First-principles data

Within revTPSS, TiCo2Si6 (P-3m1) (-1% biaxial strain in the (11-20) plane) is found to have a near-Fermi-level density of states (DOS, window half-width ≈ 0.2 eV) of 0.354 states/eV per atom. Within rev-vdW-DF2, monoclinic HfPtTe₄ (#12) is found to have a near-Fermi-level density of states (DOS, window half-width ≈ 0.2 eV) of 0.412 states/eV per atom. Within BEEF-vdW, tetragonal Cd₃LaZr₂ (#123) is found to have a near-Fermi-level density of states (DOS, window half-width ≈ 0.2 eV) of 1.086 states/eV per atom. orthorhombic PtNi₄ (#71) was studied in BEEF-vdW, where its near-Fermi-level density of states (DOS, window half-width ≈ 0.2 eV) equals 1.542 states/eV per atom, its spin polarization near the Fermi level equals -76.00 % and its largest local magnetic moment (spin contribution) equals 0.677 μB. Within DFT-r2SCAN, rhombohedral Sn₃Zn₂SeTe₄ (#160) is found to have a near-Fermi-level density of states (DOS, window half-width ≈ 0.2 eV) of 0.119 states/eV per atom. tetragonal Ag₈Ni (#139) was studied in HSE12, where its near-Fermi-level density of states (DOS, window half-width ≈ 0.2 eV) equals 0.231 states/eV per atom. Hf4ZrIr5 (P4/mmm) was studied in DFT-r2SCAN, where its near-Fermi-level density of states (DOS, window half-width ≈ 0.2 eV) equals 0.653 states/eV per atom. L12 LaPd₃ (#221) was studied in DFT-PBEsol, where its near-Fermi-level density of states (DOS, window half-width ≈ 0.2 eV) equals 0.238 states/eV per atom, its Fermi velocity averaged over the Fermi surface equals 7.488 10⁵ m/s, its Poisson's ratio νH in the Hill approximation equals 0.318, its longitudinal sound velocity vl (polycrystalline) equals 4.371 km s⁻¹, its transverse wave speed cT in a polycrystalline solid equals 2.261 km s⁻¹ and its θD from the mean sound velocity equals 288.1 K.